Simulation summary

PBE run on TaNbSe8 (P422), +1.6% biaxial strain in the (001) plane finished: DOS near E_F (about ±0.2 eV) = 0.272 states/eV per atom, E_strain = 4.249 meV per atom, ⟨σ_∥⟩ (tension positive) = 1.823 GPa
PBEsol run on corundum V2O3 finished: net magnetic moment μ = 0.44 μB/atom
PBEsol run on ZnGeN2 (R3m, #160) finished: enthalpy of formation = -0.12 eV per atom
PBEsol run on MgSnCSe (R3m), -2.4% uniaxial strain along [11-20], other dimensions held finished: E_strain = 3.746 meV per atom, uniaxial tensile stress (negative in compression) = -2.303 GPa
MACE-MPA-0 (machine-learned potential) run on MnPt3O8 (C2/m) finished: bulk modulus = 138 GPa
PET-OMat-S (machine-learned potential) run on Ti5CN4 (C2/m, #12) (remark: without LO-TO splitting) finished: maximum zone-center phonon frequency (no LO-TO splitting) = 663 cm-1
LDA run on Fe2CoPd (P4/mmm, #123) (remark: doubtful: it includes the strain energy of another functional's geometry) finished: enthalpy of formation = 0.09 eV per atom
MEAM (force field) run on NiFe (C2/m, #12), +3% uniaxial deformation along [010] finished: E_strain = 6.654 meV per atom, uniaxial tensile stress (negative in compression) = 5.890 GPa